Calculated properties

Calculations on an Al_6 cluster adsorbed on the α-cristobalite SiO$_2$(101) surface at a coverage of 4.9 single silanols/nm² (unreacted adsorbed state) with HSE06+D3(BJ)//r2SCAN+rVV10 (remark: the same calculation in r2SCAN+rVV10 missed its lab check; may include a change of the surface itself; rests on an intact structure that is metastable against reacting with the surface; the flat form isn't level) yield an energy of the heaped or upright form less the flat-lying form of -0.88 eV.
Calculations on F at an interstitial site neighboring H at an interstitial site in monoclinic HfO$_2$ in P2$_1$/c (charge state +1, C1 symmetry) with PBEsol at r2SCAN's lattice yield a d(H–O) at the defect of 0.993 Å, a H...O separation between the hydrogen of the defect and the closest acceptor it points towards of 1.784 Å and a shortest F–O bond length at the defect of 2.172 Å.
With r2SCAN, we obtain for an In atom (with a share of the trapped electrons; neighbours O at 2.06, 2.15 and 2.17 Å; nearest metal In at 2.78 Å; 2.25 Å from the defect) at interstitial H (charge -1; as a hydroxyl; nearest metals In at 2.3 Å, In at 2.7 Å, Zn at 2.8 Å, In at 2.8 Å and Zn at 3.0 Å) in a-In-Zn-O (cation ratio In:Zn = 1:1) (remark: not checked against measurements; a learned potential made the glass; it may ionize in a larger cell; metals trap two of the electrons, and in HSE06 such forms are almost never as stable as charge +1; includes a lasting rearrangement of the glass; without the cell's charged background, about 0.2 eV higher per unit of positive charge; with the core hole its sign may differ) an initial-state chemical shift of the In 1s binding energy from its mean in the defect-free film of 0.44 eV and an In 1s binding energy shift in the initial-state approximation, relative to the same atom without the defect of 0.06 eV.
With ωB97M-V//r2SCAN+rVV10, we obtain for the reaction O-H* + O-Hf(C5H5)(NMe2)2* → (O)2Hf(C5H5)(NMe2)* + HNMe2 (later ligand exchange; following O-H* + HfCp(NMe2)3 → O-Hf(C5H5)(NMe2)2* + HNMe2; the grafted Hf is bonded to two O of the surface) on hydroxylated monoclinic ZrO$_2$($\bar{1}$11) surface with a bridging OH density of 4.5 nm⁻² (surface supercell of 1.33 nm²) (remark: r2SCAN+rVV10 missed its lab check on barriers) a ΔE‡ of 0.49 eV, a reverse activation energy from the adsorbed products of 0.52 eV and a max(E$_j$ − E$_i$) over all states i and later states j of the reaction path, including the desorbed state of 0.58 eV.
With rev-vdW-DF2//r2SCAN+rVV10, we obtain for the reaction N-SiCl3* + NH3 → N-SiCl2(NH2)* + HCl (co-reactant's ligand exchange; following N-H* + SiCl4 → N-SiCl3* + HCl; the grafted Si is bonded to one NH of the surface) on β-Si$_3$N$_4$(0001) terminated with 6.0 NH$_2$ and 6.0 NH groups per nm² (surface supercell of 1.50 nm²) (remark: not checked against measurements) an E$_{ads}$ of the unreacted molecule (negative = bound) of -0.28 eV, an energy of reaction between isolated reactants and isolated products of 0.28 eV, a reaction energy from separated reactants to adsorbed products, before desorption of -0.76 eV and a desorption energy of the volatile product of 1.05 eV.
Calculations on the aqueous [CoF$_6$]³⁻ ion (octahedral, spin multiplicity 1) with ωB97M-V/SMD//B3LYP-D4 with 12 explicit outer waters (remark: a species may have a lower form) yield an intrinsic atomic orbital charge summed over the explicit outer waters of -0.78 e.
Calculations on a La dopant on a Sn site in alpha-OSn in P4/nmm with r2SCAN+rVV10 yield a nearest-neighbor La-O distance (charge state +1) of 2.34 Å and a La displacement from the ideal lattice site, charge state +1 of 0.06 Å.
With r2SCAN, we obtain for interfacial H in the Cu(111)/TaN(111) coincidence cell (rocksalt TaN terminated by Ta) (1 solute per 0.72 nm², 13:9 surface unit cell match, twist angle 13.9°, TaN strain -2.3% and -2.3%) (remark: not checked against measurements; an idealized interface, with no sites tried inside the TaN; the partner has distorted; the conductor would break within itself first) a fracture-surface segregation energy of an interstitial solute relative to bulk Cu, solute on the TaN side (negative if bound) of -1.84 eV.
Calculations on gaseous Mn(MeCp) (name: (methylcyclopentadienyl)manganese) with r2SCAN-D4//ωB97X-D3(BJ) (remark: not checked against measurements) yield a vertical first electron affinity of 0.27 eV, an adiabatic electron affinity (AEA) of 0.30 eV and an E(neutral) − E(anion) at the anion's equilibrium geometry of 0.89 eV.
With r2SCAN+rVV10, we obtain for methoxo(methyl)bis(methylcyclopentadienyl)hafnium adsorbed on a full inhibitor layer of bis(dimethylamino)dimethylsilane (bound by SiMe2(NMe2)2 → SiC6H17N2* + ½ H2; 1.9 per nm²) on bare Ru(0001) (1.57 nm² cell) (remark: not checked against measurements) an energy of molecular adsorption, with negative values meaning bound of -0.82 eV.
Calculations on gaseous CoH(CO)3 (name: tricarbonylhydridocobalt) with ωB97M-V//ωB97X-D3(BJ) (remark: not checked against measurements; the double hybrid and the other functionals disagree) yield an adiabatic electron affinity (AEA) of 1.56 eV and an E(neutral) − E(anion) at the anion's equilibrium geometry of 2.25 eV.
With r2SCAN+rVV10, we obtain for the reaction Si-O + H2 → Si-H + H-O of one molecule with one Si-O bond in amorphous Si$_2$N$_2$O network (at a typical Si–O–Si linkage of 145°, breaking bond 1.6 Å, target Si bonded to 3 O and 1 N, leaving O to 2 Si) (remark: a learned potential made the glass) a zero-point energy correction to the pre-reaction complex energy (relative to the free gas and the empty glass) of 0.09 eV.